First-principles data

1. amorphous HfO$_{2}$ with 6.7 F/nm², reaction Hf(OCH3)2* + F* + Si(CH3)3(OCH3)(g) → Hf(OCH3)3* + SiF(CH3)3(g) at a top Hf atom (originally bonded to 5 F and 1 O), 1.19 nm² supercell: r2SCAN+rVV10 (remark: not checked against measurements; one patch of a glass that a learned potential made; the surface is metastable, as it has a lower form) reaction energy of the ligand's uptake -0.23 eV
2. HfF$_{4}$ surface with (100) orientation, reaction HfBr2* + F* + HBr(g) → HfBr3* + HF(g) at a top Hf atom (originally bonded to 6 F), 1.52 nm² supercell: ωB97M-V//r2SCAN+rVV10 (remark: not checked against measurements; a state may be metastable) reaction energy of the ligand's uptake 0.63 eV
3. fluorinated α-Al$_{2}$O$_{3}$(0001), θ(F) = 10.2 nm⁻², reaction AlCl2* + F* + HCl(g) → AlCl3* + HF(g) at a top Al atom (originally bonded to 3 F and 3 O), after surface restructuring, in a cell of 1.37 nm²: RPBE//r2SCAN+rVV10 (remark: not checked against measurements; a state may be metastable; the starting site has a lower form; the surface has many rebuilt forms, and lower ones may exist) reaction energy of the ligand's uptake 0.58 eV
4. α-AlF3(01-12) with one added AlF3 unit, reaction AlBr* + F* + HBr(g) → AlBr2* + HF(g) at the added Al atom (originally bonded to 5 F), 1.92 nm² cell: rev-vdW-DF2//r2SCAN+rVV10 (remark: not checked against measurements; a state may be metastable) reaction energy of the ligand's uptake 0.42 eV
5. amorphous-phase HfF$_{4}$, reaction Hf(py)* + pyridine(g) → Hf(py)2* (py = pyridine) at a top Hf atom (originally bonded to 6 F), 1.39 nm² supercell: r2SCAN+rVV10 (remark: not checked against measurements; a state may be metastable; one site of one small amorphous model) reaction energy of the ligand's uptake -1.03 eV
6. (100)-oriented NiO with a clean surface, reaction Ni* + CH3COOH(g) → Ni(CH3COO)* + H* (on O) at a top Ni atom (originally bonded to 5 O), 1.38 nm² supercell: HSE06-D3(BJ)//r2SCAN+rVV10 (remark: not checked against measurements) reaction energy of the ligand's uptake -1.32 eV
7. fluorinated ($\bar{1}$11) facet of m-ZrO$_{2}$ carrying 18.0 F per square nanometre, reaction Zr(HCOO)3* + F* + HCOOH(g) → Zr(HCOO)4* + HF(g) at a top Zr atom (originally bonded to already come out onto the surface, 6.4 Å from its site, and has 6 F), after surface restructuring, in a cell of 1.33 nm²: HSE06-D3(BJ)//r2SCAN+rVV10 (remark: not checked against measurements; includes a rearrangement of the surface; the surface has many rebuilt forms, and lower ones may exist; the surface is metastable, as it has a lower form) reaction energy of the ligand's uptake 0.02 eV
8. (100) face of β-ZrF$_{4}$, reaction Zr* + NH3(g) → Zr(NH3)* at a top Zr atom (originally bonded to 6 F), 1.54 nm² supercell: HSE06-D3(BJ)//r2SCAN+rVV10 (remark: not checked against measurements) reaction energy of the ligand's uptake -1.52 eV
9. fluorinated wurtzite ZnO(10-10), with 11.9 F per nm², reaction Zn(OH)* + F* + H2O(g) → Zn(OH)2* + HF(g) at a top Zn atom (originally bonded to 4 F and 1 O), 1.34 nm² cell: HSE06-D3(BJ)//r2SCAN+rVV10 (remark: not checked against measurements; the surface is metastable, as it has a lower form) reaction energy of the ligand's uptake 0.06 eV
10. GaN(0001), with three F for every four top Ga atoms, reaction GaCl2* + F* + HCl(g) → GaCl3* + HF(g) at a top Ga atom (originally bonded to 3 N and 3 F), 1.40 nm² supercell: rev-vdW-DF2//r2SCAN+rVV10 (remark: not checked against measurements; a state may be metastable; the polar slab has an unscreened field) reaction energy of the ligand's uptake -0.35 eV
11. amorphous SiO2 with 4.1 F per nm², reaction Si* + F* + HNMe2(g) → Si(NMe2)* + HF(g) at a top Si atom (originally bonded to 3 O and 1 F), 1.45 nm² cell: rev-vdW-DF2//r2SCAN+rVV10 (remark: not checked against measurements; a state may be metastable; one patch of a glass that a learned potential made) reaction energy of the ligand's uptake 0.67 eV